Within DFT-r2SCAN, Ta5Nb5Mo2 (P4/mmm) is found to have a density ρ of 12.31 g cm⁻³, an energy above the convex hull of competing phases of 14 meV atom⁻¹, a cohesive energy of the solid of 7.00 eV per atom and a DOS at the Fermi level of 1.13 per eV per atom. Within Meep, on r2SCAN, TiCr2Po4 (C2/m) is found to have a polarization extinction ratio (PER) of the wire grid at 365 nm of 26.4 dB and a wire-grid transmission for the passed polarisation at 365 nm of 66 %. The (110) surface plane of Sc2GeTe4 (I-42d, no. 122) was studied in r2SCAN+rVV10 (remark: perhaps lowered by a distortion), where its E_surf equals 0.5 J/m². Within DFT-r2SCAN, rhombohedral BiAlO3 is found to have a magnetic moment per atom of 0.0 μB per atom. Within DFT-r2SCAN, the (201) surface plane of hafnium zirconium nitride HfZr2N4 (Pnma, no. 62) is found to have an ionization energy of 5.0 eV. Within DFT-HSE06, La(CN2)F (Cmcm, no. 63) is found to have a theoretical E_gap of 4.0 eV. Within r2SCANh, the radium zirconium oxide RaZr6O13 (P-1, no. 2) is found to have a ΔH_f of -3.6 eV per atom. Within HSE06 with independent particles, the potassium sodium molybdenum fluoride K2NaMoF6 (Fm-3m, no. 225) is found to have a HSE06 Abbe number of 86.8, a HSE06 high-frequency dielectric constant in the independent-particle approximation of 2.11 and an optical absorption coefficient at 193 nm (HSE06 bands) of 0.055 per μm. Within r2SCAN+rVV10, the (310) surface plane of indium telluride In5Te (Cm, no. 8) (remark: perhaps lowered by a distortion) is found to have an E_surf of 0.5 J/m². MnH6C2P2O6 (P-1, no. 2) was studied in DFT-r2SCAN, where its density ρ equals 2.48 g cm⁻³, its energy above the convex hull of competing phases equals 37 meV atom⁻¹ and its cohesive energy of the solid equals 4.61 eV per atom. LiPd6In8 (R-3) was studied in DFT-r2SCAN, where its volume equals 20 Å³/atom. the cesium niobium oxide CsNb4O6 (P4/mmm, no. 123) was studied in DFT-r2SCAN, where its volume equals 13 Å³/atom.